Simulation summary

With CHGNet 0.3.0 (machine-learned potential), we obtain for Ba₂ZrVS₆ in P3̄m1, #164 (biaxial ε∥ = -1.5%, (112̄0) plane) an energy relative to the unstrained cell of 1.693 meV/atom and a mean in-plane stress, positive in tension of -0.702 GPa. Calculations on WMoS₂Se₂ in Cm, #8 (shear strain of +3.6% between the [010] and [001] directions) with PBE+D3(BJ) yield an energy relative to the unstrained cell of 6.376 meV/atom and a shear stress of 3.075 GPa. Calculations on SiO₂ in C222₁, #20 (under biaxial strain of -4.5% in the (100) plane, other dimensions fixed) with MACE-MPA-0 (machine-learned potential) yield an energy relative to the unstrained cell of 19.86 meV/atom and a mean in-plane stress, positive in tension of -4.544 GPa. With GGA-PBEsol, we obtain for Na5Cl4Br in R-3m (+2.4% biaxial strain in the (11-20) plane) an energy relative to the unstrained cell of 3.654 meV/atom and a mean in-plane stress, positive in tension of 1.040 GPa. With EAM (force field), we obtain for TaW in Cmme, #67 (biaxial ε∥ = +1%, (100) plane) an energy relative to the unstrained cell of 3.821 meV/atom and a mean in-plane stress, positive in tension of 3.637 GPa. Calculations on SiGe5N8 in Cc (-2.4% biaxial strain in the (001) plane) with PET-OMat-S (machine-learned potential) yield an energy relative to the unstrained cell of 16.11 meV/atom and a mean in-plane stress, positive in tension of -8.756 GPa. Calculations on Ba₂LaNbO₆ in C2/m, #12 (under biaxial strain of -3% in the (100) plane, other dimensions fixed) with PET-OMAD-S+D3(BJ) (machine-learned potential) yield an energy relative to the unstrained cell of 29.85 meV/atom and a mean in-plane stress, positive in tension of -10.87 GPa. Calculations on GeSnO₄ in Cmmm, #65 (+1.5% uniaxial deformation along [010]) with rigid-ion Morse (force field) yield an energy relative to the unstrained cell of 3.245 meV/atom and a uniaxial stress, positive in tension of 6.457 GPa.